Simulation summary

We ran r2SCAN meta-GGA on an O atom (bonded to 1 In and 2 Ga; 3.07 Å from the defect) at interstitial H (charge -1; as a hydroxyl; nearest metals In at 2.6 Å, Ga at 2.6 Å, In at 2.8 Å, In at 2.8 Å and In at 3.1 Å) in amorphous In-Ga oxide (In:Ga = 3:1) (remark: such values missed their lab check; a learned potential made the glass; it may ionize in a larger cell; metals trap two of the electrons, and in HSE06 such forms are almost never as stable as charge +1; includes a lasting rearrangement of the glass) and found that its NQCC C_Q for ¹⁷O is 5.02 MHz and its EFG asymmetry parameter η is 0.73. We ran HSE06 on r2SCAN geometries on an O atom (bonded to 3 Ga; 3.24 Å from the defect) at interstitial H (charge +1; as a hydroxyl; nearest metals Ga at 2.4 Å, In at 2.6 Å, Ga at 2.9 Å, In at 3.0 Å and In at 3.2 Å) in amorphous In-Ga oxide (In:Ga = 1:1) (remark: such values missed their lab check; a learned potential made the glass) and found that its NQCC C_Q for ¹⁷O is 4.41 MHz. We ran r2SCAN meta-GGA on an O atom (bonded to 1 In, 1 Ga and 2 Zn at 2.01 to 2.26 Å) in amorphous In-Ga-Zn-O (In:Ga:Zn = 1:3:6) (sample 2, generated by quenching, no defect introduced) (remark: such values missed their lab check; a learned potential made the glass) and found that its NQCC C_Q for ¹⁷O is 2.43 MHz and its EFG asymmetry parameter η is 0.71. We ran LAK on r2SCAN geometries on an O atom (bonded to 2 In, 1 Ga and 1 Zn; 3.46 Å from the defect) at an O vacancy (charge 0; the missing O was bonded to 1 Ga and 3 Zn; nearest metals Zn at 1.7 Å, Zn at 1.8 Å, Ga at 1.8 Å, Zn at 2.6 Å and In at 3.4 Å) in InGaZnO₄ in the amorphous state (remark: such values missed their lab check; a learned potential made the glass) and found that its NQCC C_Q for ¹⁷O is 2.90 MHz. We ran HSE06 on r2SCAN geometries on an O atom (bonded to 2 In and 1 Zn; to 2 In and 2 Zn without the defect; 3.07 Å from the defect) at an O vacancy holding one H (charge +1; as H on metal; the missing O was bonded to 3 In and 1 Zn; nearest metals Zn at 1.7 Å, In at 2.2 Å, In at 2.5 Å, In at 2.6 Å and In at 3.4 Å) in amorphous In-Ga-Zn-O (In:Ga:Zn = 3:1:2) (remark: such values missed their lab check; a learned potential made the glass; includes a lasting rearrangement of the glass) and found that its NQCC C_Q for ¹⁷O is 5.09 MHz. When an O atom (bonded to 1 In, 1 Ga and 1 Zn; 2.84 Å from the defect) at interstitial H (charge -1; as H on metal; nearest metals Ga at 1.6 Å, Zn at 2.0 Å, In at 2.7 Å, Zn at 3.0 Å and Zn at 3.3 Å) in amorphous In-Ga-Zn-O (In:Ga:Zn = 4:2:3) is calculated with HSE06 on r2SCAN geometries (remark: such values missed their lab check; a learned potential made the glass; usually not the lowest form at this charge), the NQCC C_Q for ¹⁷O is 6.67 MHz. We ran r2SCAN meta-GGA on an O atom (bonded to 3 In; 2.91 Å from the defect) at an O vacancy (charge +2; the missing O was bonded to 2 In and 1 Ga; nearest metals In at 2.2 Å, Ga at 2.3 Å, In at 2.6 Å, In at 3.0 Å and Ga at 3.4 Å) in amorphous In-Ga-Zn-O (In:Ga:Zn = 3:2:1) (remark: such values missed their lab check; a learned potential made the glass) and found that its NQCC C_Q for ¹⁷O is 4.50 MHz and its EFG asymmetry parameter η is 0.14. We ran r2SCAN meta-GGA on an O atom (bonded to 3 In and 1 Zn; 3.21 Å from the defect) at interstitial H (charge +1; as a hydroxyl; nearest metals Zn at 2.5 Å, In at 2.5 Å, Ga at 2.6 Å, Zn at 2.7 Å and Zn at 3.0 Å) in amorphous In-Ga-Zn-O (In:Ga:Zn = 5:1:6) (remark: such values missed their lab check; a learned potential made the glass; includes a lasting rearrangement of the glass) and found that its NQCC C_Q for ¹⁷O is -0.80 MHz and its EFG asymmetry parameter η is 0.60. We ran r2SCAN with semicore states on an O atom (bonded to 4 In at 2.12 to 2.57 Å) in In₂O₃ in the amorphous state (sample 4, generated by quenching, no defect introduced) (remark: such values missed their lab check; a learned potential made the glass) and found that its NQCC C_Q for ¹⁷O is 2.21 MHz. We ran LAK on r2SCAN geometries on an O atom (bonded to 1 In, 2 Ga and 1 Zn; to 1 In and 2 Zn without the defect; 2.57 Å from the defect) at interstitial H (charge -1; as H on metal; nearest metals Zn at 1.6 Å, In at 2.0 Å, In at 3.3 Å, Ga at 3.4 Å and In at 3.6 Å) in amorphous In-Ga-Zn oxide (In:Ga:Zn = 2:2:1) (remark: such values missed their lab check; a learned potential made the glass; usually not the lowest form at this charge; includes a lasting rearrangement of the glass) and found that its NQCC C_Q for ¹⁷O is -2.88 MHz. When an O atom (bonded to 1 In, 1 Ga and 2 Zn at 1.89 to 2.38 Å) in amorphous In-Ga-Zn-O (In:Ga:Zn = 1:1:4) (sample 3, generated by quenching, no defect introduced) is calculated with HSE06 on r2SCAN geometries (remark: such values missed their lab check; a learned potential made the glass), the NQCC C_Q for ¹⁷O is 3.00 MHz. When an O atom (bonded to 2 In and 1 Ga; 1.69 Å from the defect) at interstitial H (charge +1; as a hydroxyl; nearest metals Zn at 2.4 Å, Ga at 2.4 Å, In at 2.4 Å, Ga at 2.8 Å and In at 2.8 Å) in amorphous In-Ga-Zn oxide (In:Ga:Zn = 1:2:1) is calculated with HSE06 on r2SCAN geometries (remark: such values missed their lab check; a learned potential made the glass), the NQCC C_Q for ¹⁷O is 4.84 MHz. We ran HSE06 on r2SCAN geometries on an O atom (bonded to 3 Ga at 1.84 to 1.98 Å) (the highest in coupling of 4 such) in amorphous In-Ga-O with In:Ga = 1:5 (sample 1, generated by quenching, no defect introduced) (remark: such values missed their lab check; a learned potential made the glass) and found that its NQCC C_Q for ¹⁷O is 6.41 MHz. When an O atom (bonded to 2 In and 2 Zn; 2.65 Å from the defect) at an O vacancy holding two H (charge +2; as one H on metal and a hydroxyl; the missing O was bonded to 1 In and 3 Zn; nearest metals Zn at 2.0 Å, Zn at 2.0 Å, In at 2.1 Å, Zn at 2.4 Å and Zn at 3.6 Å) in amorphous In-Ga-Zn-O (In:Ga:Zn = 1:1:2) is calculated with LAK on r2SCAN geometries (remark: such values missed their lab check; a learned potential made the glass), the NQCC C_Q for ¹⁷O is 2.43 MHz. When an O atom (neighbours Ga at 1.88 Å (which has 4 O), Ga at 1.90 Å (4 O), Zn at 1.96 Å (4 O); 3.41 Å from the defect) at an O vacancy holding one H (charge +1; as H on metal; the missing O was bonded to 1 In, 1 Ga and 2 Zn; nearest metals Ga at 1.8 Å, Zn at 1.9 Å, In at 2.4 Å, Zn at 2.6 Å and Ga at 3.6 Å) in amorphous In-Ga-Zn oxide (In:Ga:Zn = 1:3:2) is calculated with r2SCAN meta-GGA (remark: such values missed their lab check; a learned potential made the glass), the NQCC C_Q for ¹⁷O is 3.68 MHz and the EFG asymmetry parameter η is 0.46. When an O atom (bonded to 2 In and 1 Zn; 3.82 Å from the defect) at an O vacancy holding one H (charge +1; as H on metal; the missing O was bonded to 4 In; nearest metals In at 2.0 Å, In at 2.3 Å, In at 2.6 Å, In at 2.7 Å and Ga at 3.4 Å) in amorphous In-Ga-Zn-O (In:Ga:Zn = 10:1:1) is calculated with HSE06 on r2SCAN geometries (remark: such values missed their lab check; a learned potential made the glass), the NQCC C_Q for ¹⁷O is 4.35 MHz. We ran HSE06 on r2SCAN geometries on an O atom (bonded to 3 Ga; 2.84 Å from the defect) at an O vacancy holding one H (charge -1; as H on metal; the missing O was bonded to 2 In and 1 Ga; nearest metals Ga at 1.5 Å, In at 2.0 Å, In at 2.4 Å, Ga at 3.0 Å and Ga at 3.4 Å) in amorphous In-Ga-O with In:Ga = 1:2 (remark: such values missed their lab check; a learned potential made the glass; metals trap two of the electrons, and in HSE06 such forms are almost never as stable as charge +1) and found that its NQCC C_Q for ¹⁷O is 6.36 MHz. When an O atom (bonded to 3 In; 3.81 Å from the defect) at interstitial H (charge -1; as H on metal; nearest metals In at 1.8 Å, Zn at 1.9 Å, In at 2.7 Å, Zn at 2.8 Å and Zn at 3.6 Å) in amorphous In-Ga-Zn-O (In:Ga:Zn = 5:1:3) is calculated with HSE06 on r2SCAN geometries (remark: such values missed their lab check; a learned potential made the glass; usually not the lowest form at this charge), the NQCC C_Q for ¹⁷O is 5.22 MHz. We ran HSE06 on r2SCAN geometries on an O atom (bonded to 3 Ga; 3.84 Å from the defect) at an O vacancy (charge 0; the missing O was bonded to 3 Ga; nearest metals Ga at 1.5 Å, Ga at 1.6 Å, Ga at 2.5 Å, Ga at 3.3 Å and Ga at 3.3 Å) in Ga₂O₃ in the amorphous state (remark: such values missed their lab check; a learned potential made the glass) and found that its NQCC C_Q for ¹⁷O is 6.25 MHz. When an O atom (bonded to 2 In and 2 Zn; 2.78 Å from the defect) at interstitial H (charge +1; as a hydroxyl; nearest metals Zn at 2.3 Å, Zn at 2.5 Å, In at 2.7 Å, Zn at 2.7 Å and In at 2.9 Å) in amorphous In-Zn-O with In:Zn = 1:1 is calculated with HSE06 on r2SCAN geometries (remark: such values missed their lab check; a learned potential made the glass; includes a lasting rearrangement of the glass), the NQCC C_Q for ¹⁷O is -1.72 MHz. When an O atom (bonded to 1 Ga and 3 Zn; 3.82 Å from the defect) at interstitial H (charge +1; as a hydroxyl; nearest metals Zn at 2.3 Å, Zn at 2.4 Å, Zn at 2.5 Å, Zn at 2.7 Å and Zn at 3.0 Å) in amorphous Ga-Zn-O with Ga:Zn = 1:5 is calculated with LAK on r2SCAN geometries (remark: such values missed their lab check; a learned potential made the glass), the NQCC C_Q for ¹⁷O is 3.24 MHz. When an O atom (bonded to 1 Ga and 2 Zn; 3.11 Å from the defect) at an O vacancy holding one H (charge -1; as H on metal; the missing O was bonded to 2 Ga and 2 Zn; nearest metals Ga at 1.3 Å, Zn at 1.8 Å, Zn at 2.1 Å, Zn at 3.2 Å and Zn at 3.4 Å) in amorphous Ga-Zn-O with Ga:Zn = 1:1 is calculated with HSE06 on r2SCAN geometries (remark: such values missed their lab check; a learned potential made the glass; metals trap two of the electrons, and in HSE06 such forms are almost never as stable as charge +1), the NQCC C_Q for ¹⁷O is 4.81 MHz. We ran r2SCAN meta-GGA on an O atom (bonded to 2 In, 1 Ga and 1 Zn; to 1 In, 1 Ga and 1 Zn without the defect; 2.69 Å from the defect) at an O vacancy holding two H (charge 0; as two H on metals; the missing O was bonded to 1 In, 1 Ga and 2 Zn; nearest metals Zn at 2.0 Å, Zn at 2.0 Å, Ga at 2.5 Å, In at 2.8 Å and Zn at 3.1 Å) in amorphous In-Ga-Zn oxide (In:Ga:Zn = 2:1:2) (remark: such values missed their lab check; a learned potential made the glass; includes a lasting rearrangement of the glass) and found that its NQCC C_Q for ¹⁷O is -3.59 MHz and its EFG asymmetry parameter η is 0.52. We ran HSE06 on r2SCAN geometries on an O atom (neighbours Ga at 1.90 Å (which has 6 O), Zn at 1.96 Å (5 O), In at 2.02 Å (5 O); 3.18 Å from the defect) at an O vacancy (charge +2; the missing O was bonded to 3 In and 1 Zn; nearest metals In at 2.4 Å, In at 2.6 Å, Zn at 2.6 Å, In at 2.7 Å and In at 3.3 Å) in amorphous In-Ga-Zn-O (In:Ga:Zn = 4:1:1) (remark: such values missed their lab check; a learned potential made the glass) and found that its NQCC C_Q for ¹⁷O is -5.30 MHz and its EFG asymmetry parameter η is 0.81.